| compound | symmetry | case | observed | functional | remark | result |
|---|---|---|---|---|---|---|
| HfCo₆Zn₅ | #65 | (010) facet, d_slab = 12.2 Å | - | HSE06 | doubtful: the cells may be in different spin or electronic states, so their differences needn't come from the stated change | density of states within about 0.2 eV of the Fermi level 0.424 states/eV per atom |
| NbWS₂Se₂ | #8 | chlorine substituting for sulfur (Cl(S)) (site 3 of 4), 1 out of 8 | - | rVV10 | doubtful: it relaxed to a cell whose proportions differ from the given one's by over 8% | density of states within about 0.4 eV of the Fermi level 0.413 states/eV per atom |
| ordered Sn₀.₂₅Si₀.₇₅O₂ | #115 | - | - | HSE06 | doubtful | hole mass (harmonic mean over directions) 2.256 m_e |
| RbPS₃ | #71 | (110) facet, d_slab = 16.1 Å | - | TASK | - | electron affinity 2.58 eV |
| La₃RhAu | #63 | - | - | PET-MAD-S 1.6 (machine-learned potential) | - | shear modulus (Hill average) 12.24 GPa; Young's modulus (Hill average) 33.74 GPa; Poisson's ratio (Hill average) 0.379; longitudinal speed of sound in a polycrystal 2.771 km/s; transverse speed of sound in a polycrystal 1.224 km/s; elastic Debye temperature 133.7 K |
| Ti2ZrMoSe8 | C2/m | sheet, 2 layers | - | r2SCAN | - | net magnetic moment 0.18 μB/atom |
| fcc palladium | - | substitutional lithium (Li(Pd)), 1 out of 27 | - | r2SCAN | - | lattice constant a 3.898 Å; mean distance from the doped site to its 12 nearest neighbours 2.727 Å; change in volume per atom -0.661 % |
| Ag₂CdSiSe₂Te₂ | #42 | - | - | LDA | - | theoretical gap between filled and empty levels 0.052 eV |
| Ba2InGaO5 | Ima2 | Cd substituting for Ga, 1 in 4 | - | vdW-DF2 | doubtful: the moment doesn't fit the electron count, so bands are partly filled on this k-mesh | net spin moment of the cell 0.778 μB; largest spin moment on one atom 0.113 μB |
| rhombohedral lanthanum aluminate | - | titanium substituting for lanthanum (Ti(La)), 1 out of 8 | undoped LaAlO3 (perovskite, R-3c): band gap 5.6 eV | MS0 | - | theoretical widest gap near the Fermi level 2.323 eV; theoretical gap between filled and empty levels 0.000 eV |
| BaCu₂Al | - | slab cut parallel to the (112̄0) plane, with a thickness of about 13 Å, orientation given in the ordered crystal's own axes | - | HSE06 | doubtful | density of states within about 0.2 eV of the Fermi level 0.603 states/eV per atom |
| Pd₇AuIn₄ | #8 | pair in the far arrangement | - | MACE-MPA-0 (machine-learned potential) | - | interaction energy of the pair (negative for attraction) 0.130 eV |
| Pb₄SSeTe₂ | #8 | - | - | PBEsol | doubtful | mean electron effective mass 0.12 m_e |
| In₂Ga₂Se₃Te | #6 | freestanding sheet, layer number N = 1 | - | r2SCAN+D3(BJ) | doubtful | electron affinity 4.33 eV |
| kesterite CZTSe | #82 | germanium substituting for tin (Ge(Sn)), 1 out of 4 | - | vdW-DF-cx | doubtful: it includes the strain energy of another functional's geometry | substitution energy 0.31 eV |
| TaNb₂Ge₂ | #127 | (100) facet, d_slab = 6.8 Å | - | r2SCAN+SOC | - | density of states within about 0.2 eV of the Fermi level 0.840 states/eV per atom |
| Ca₃Pd₂Ag | #123 | (110) facet, d_slab = 5.0 Å | - | HSE06 | - | theoretical band gap 0.00 eV |
| Sc₆RuGa₂ | #189 | - | - | BEEF-vdW | - | density of states within about 0.2 eV of the Fermi level 1.179 states/eV per atom |
| In₂Ga₃PAs₄ | #8 | neutral arsenic vacancy defect (Vac(As)) (next to 2 Ga and 2 In), 30-site supercell, all Δμ = 0 relative to the elemental phases | - | PBEsol | doubtful | formation energy 2.48 eV |
| ordered MoSe₀.₅Te₁.₅ | #10 | - | - | LDA | doubtful: it includes the strain energy of another functional's geometry | formation energy -0.34 eV/atom |
| ilmenite NiTiO3 | R-3 | (11-20) surface, 10.0 Å film | - | HISS | not the ground state | net magnetic moment 0.40 μB/atom |
| BaSrGa₂Al₂ | #99 | - | - | MGGAC | - | density of states within about 0.4 eV of the Fermi level 0.211 states/eV per atom |
| RhNiP | P31m | Se substituting for P (3-fold site), 1 in 9 | - | r2SCAN | - | lattice constant a 5.981 Å; lattice constant c 3.501 Å; mean distance from the doped site to its 3 nearest neighbours 2.279 Å; change in volume per atom 1.893 % |
| Ti₂RhSi₂ | #12 | (100) facet, d_slab = 8.6 Å | - | LDA | - | work function 4.09 eV |